Calculated properties

At the r2SCAN level, an O atom (bonded to 2 Ga and 1 Zn; 2.97 Å from the defect) at interstitial H (charge -1; as H on metal; nearest metals Ga at 1.6 Å, Zn at 2.2 Å, Zn at 2.8 Å, Ga at 2.9 Å and Ga at 3.0 Å) in amorphous Ga-Zn oxide (Ga:Zn = 5:1) (remark: such values missed their lab check; a learned potential made the glass; usually not the lowest form at this charge) shows an oxygen-17 quadrupolar coupling C_Q of 5.60 MHz and a quadrupolar asymmetry parameter η_Q of 0.47.
At the LAK on r2SCAN geometries level, an O atom (bonded to 4 Zn; 2.97 Å from the defect) at interstitial H (charge -1; as H on metal; nearest metals Zn at 1.6 Å, Zn at 1.7 Å, Ga at 2.7 Å, Zn at 3.0 Å and Ga at 3.5 Å) in amorphous gallium zinc oxide with an atomic Ga:Zn ratio of 1:2 (remark: such values missed their lab check; a learned potential made the glass; usually not the lowest form at this charge; includes a lasting rearrangement of the glass) shows an oxygen-17 quadrupolar coupling C_Q of -1.77 MHz.
According to HSE06 on r2SCAN geometries, an O atom (bonded to 3 In at 2.09 to 2.23 Å) in amorphous In-Ga-Zn oxide (In:Ga:Zn = 5:1:6) (defect-free, quenched sample 6) (remark: such values missed their lab check; a learned potential made the glass) has an oxygen-17 quadrupolar coupling C_Q of 4.88 MHz.
According to HSE06 on r2SCAN geometries, an O atom (bonded to 2 In and 1 Ga at 1.87 to 2.09 Å) in amorphous mixed oxide of indium, gallium and zinc in the atomic proportions 2:1:2 (sample 7, generated by quenching, no defect introduced) (remark: such values missed their lab check; a learned potential made the glass) has an oxygen-17 quadrupolar coupling C_Q of 5.28 MHz.
At the HSE06 on r2SCAN geometries level, an O atom (bonded to 3 In and 1 Zn; 3.09 Å from the defect) at interstitial H (charge -1; as H on metal; nearest metals Zn at 1.7 Å, Zn at 1.9 Å, In at 2.3 Å, Ga at 2.4 Å and Zn at 3.1 Å) in amorphous mixed oxide of indium, gallium and zinc in the atomic proportions 5:1:3 (remark: such values missed their lab check; a learned potential made the glass; usually not the lowest form at this charge) shows an oxygen-17 quadrupolar coupling C_Q of 1.73 MHz.
According to r2SCAN, an O atom (neighbours Ga at 1.88 Å (which has 4 O), Zn at 2.09 Å (4 O), In at 2.21 Å (5 O), Ga at 2.23 Å (5 O); 2.1 Å from the defect) at an O vacancy (charge +2; the missing O was bonded to 1 In and 2 Ga; nearest metals In at 2.0 Å, Ga at 2.3 Å, Ga at 2.5 Å, Ga at 3.5 Å and Ga at 3.7 Å) in amorphous mixed oxide of indium, gallium and zinc in the atomic proportions 2:3:1 (remark: such values missed their lab check; a learned potential made the glass; includes a lasting rearrangement of the glass) has an oxygen-17 quadrupolar coupling C_Q of 2.20 MHz and a quadrupolar asymmetry parameter η_Q of 0.28.
According to HSE06 on r2SCAN geometries, an O atom (bonded to 4 Zn at 1.91 to 2.14 Å) in amorphous indium zinc oxide with an atomic In:Zn ratio of 1:5 (sample 5, generated by quenching, no defect introduced) (remark: such values missed their lab check; a learned potential made the glass) has an oxygen-17 quadrupolar coupling C_Q of 2.98 MHz.
According to r2SCAN, an O atom (bonded to 4 Zn; 2.49 Å from the defect) at an O vacancy holding one H (charge +1; as H on metal; the missing O was bonded to 1 Ga and 2 Zn; nearest metals Zn at 1.7 Å, Zn at 1.8 Å, Ga at 2.9 Å, Zn at 3.0 Å and Zn at 3.5 Å) in amorphous gallium zinc oxide with an atomic Ga:Zn ratio of 1:5 (remark: such values missed their lab check; a learned potential made the glass) has an oxygen-17 quadrupolar coupling C_Q of 3.94 MHz and a quadrupolar asymmetry parameter η_Q of 0.68.
At the HSE06 on r2SCAN geometries level, an O atom (neighbours Zn at 1.98 Å (which has 4 O), Zn at 2.09 Å (4 O), In at 2.10 Å (4 O), Zn at 2.13 Å (3 O); 2.38 Å from the defect) at an O vacancy with one H 2.5 Å away (charge -1; as H on metal; the missing O was bonded to 1 In and 3 Zn; the metals nearest to the vacant site are In at 1.6 Å, Zn at 1.8 Å, Zn at 1.8 Å, Zn at 2.1 Å and In at 3.4 Å) in amorphous indium zinc oxide with an atomic In:Zn ratio of 1:2 (remark: such values missed their lab check; a learned potential made the glass; it may ionize in a larger cell; metals trap two of the electrons, and in HSE06 such forms are almost never as stable as charge +1) shows an oxygen-17 quadrupolar coupling C_Q of 2.14 MHz and a quadrupolar asymmetry parameter η_Q of 0.62.
At the r2SCAN level, an O atom (bonded to 4 In at 2.12 to 2.38 Å) (the lower in coupling of 2 such) in amorphous indium zinc oxide with an atomic In:Zn ratio of 5:1 (sample 7, generated by quenching, no defect introduced) (remark: such values missed their lab check; a learned potential made the glass) shows an oxygen-17 quadrupolar coupling C_Q of -2.58 MHz and a quadrupolar asymmetry parameter η_Q of 0.88.
At the HSE06 on r2SCAN geometries level, an O atom (bonded to 3 Ga; 2.21 Å from the defect) at an O vacancy holding one H (charge +1; as H on metal; the missing O was bonded to 2 Ga and 1 Zn; nearest metals Ga at 1.5 Å, Ga at 2.1 Å, Zn at 2.3 Å, Ga at 3.3 Å and Ga at 3.4 Å) in amorphous Ga-Zn oxide (Ga:Zn = 1:1) (remark: such values missed their lab check; a learned potential made the glass) shows an oxygen-17 quadrupolar coupling C_Q of 6.52 MHz.
According to r2SCAN, an O atom (bonded to 4 In; 3.16 Å from the defect) at an O vacancy holding one H (charge +1; as H on metal; the missing O was bonded to 4 In; nearest metals In at 1.9 Å, In at 2.4 Å, In at 2.4 Å, In at 2.8 Å and Zn at 3.5 Å) in amorphous indium zinc oxide with an atomic In:Zn ratio of 2:1 (remark: such values missed their lab check; a learned potential made the glass) has an oxygen-17 quadrupolar coupling C_Q of -2.46 MHz and a quadrupolar asymmetry parameter η_Q of 0.86.